BiK2SbO6 (space group R3) by DFT-PBEsol (remark: doubtful: it includes the strain energy of another functional's geometry) → energy of mixing from KSbO3 and KBiO3 in the R-3 structure 1.971 meV/atom